First-principles data

[harmonic transition-state theory on RPBE//rev-vdW-DF2] dissociation step *MoO2(CH3)I → *MoO2I + *CH3 on the (111) facet of Mo: log₁₀ of the forward rate constant k_f (s⁻¹) at 200 °C = 13.0, log₁₀ of the forward rate constant k_f (s⁻¹) at 300 °C = 13.1, log₁₀ of the forward rate constant k_f (s⁻¹) at 400 °C = 13.1
[harmonic transition-state theory on RPBE//rev-vdW-DF2] CH3O(ads) → CH3(ads) + O(ads) on the Rh(100) surface: log₁₀ of the forward rate constant k_f (s⁻¹) at 200 °C = -2.6, log₁₀ of the forward rate constant k_f (s⁻¹) at 300 °C = 0.2, log₁₀ of the forward rate constant k_f (s⁻¹) at 400 °C = 2.2, log10 of the reverse reaction rate per site in s⁻¹ at unit coverages and 300 °C = -1.0
[harmonic transition-state theory on optB88-vdW//rev-vdW-DF2] reaction Ru(Me-amd)2(CO)2* → Ru(CH3NC(CH3)NCH2)(Me-amd)(CO)2* + H* on Ru(0001) precovered with 12.6 Si per nm², 1.59 nm² cell, Me-amd: N,N'-dimethylacetamidinate (remark: the same calculation in rev-vdW-DF2 missed its lab check on clean surfaces' barriers; the surface itself rearranges; an adsorbed state may be short-lived; the layer has a lower arrangement that the search missed; the search may have missed a lower arrangement of the layer): log₁₀ of the forward rate constant k_f (s⁻¹) at 200 °C = 6.4, log₁₀ of the forward rate constant k_f (s⁻¹) at 300 °C = 7.3, log₁₀ of the forward rate constant k_f (s⁻¹) at 400 °C = 8.0
[harmonic transition-state theory on RPBE//rev-vdW-DF2] elementary step Ir(CH2CHCH2)(CO)3* + O* → Ir(CH2CHCH2)(CO)2* + CO2* on Ir(100) (remark: only an estimate, as no saddle converged): log10 of the forward rate coefficient in s⁻¹ per surface site at 200 °C, for unit coverages of the reactants = -0.8, log10 of the forward rate coefficient in s⁻¹ per surface site at 300 °C, for unit coverages of the reactants = 1.6, log10 of the forward rate coefficient in s⁻¹ per surface site at 400 °C, for unit coverages of the reactants = 3.4, log10 of the reverse reaction rate per site in s⁻¹ at unit coverages and 300 °C = 6.6
[harmonic transition-state theory on RPBE//rev-vdW-DF2] cyclo[C(CHCH2)CHCHCHCH]* → cyclo[C(CHCH)CHCHCHCH]* + H* on the Ni/Si-terminated NiSi(010) surface (axes b < a < c): log₁₀ of the forward rate constant k_f (s⁻¹) at 200 °C = -5.0, log₁₀ of the forward rate constant k_f (s⁻¹) at 300 °C = -1.8, log₁₀ of the forward rate constant k_f (s⁻¹) at 400 °C = 0.4, log10 of the reverse reaction rate per site in s⁻¹ at unit coverages and 300 °C = 3.5